Computed values

[mBEEF] fluorite-type cobalt disilicide in No. 225, Cr(Co), 1 of 8 replaced: DOS within ~0.4 eV of EF = 0.349 states/eV per atom
[PBEsol] LaZnF₅ (lanthanum zinc fluoride) in No. 15, neutral Znᵢ, 28-atom simulation cell: calculated maximum bandgap in the neighbourhood of the Fermi energy = 3.062 eV, calculated highest occupied to lowest unoccupied eigenvalue gap = 3.062 eV
[N12] C15 TaV₂, Na(Ta), 1 of 8 replaced (remark: doubtful): DOS within ~0.4 eV of EF = 1.241 states/eV per atom
[HSE06] MgPb₂SSe₂ (11-20) in No. 156, 4.1 Å thick film: surface energy per unit area = 0.15 J m-2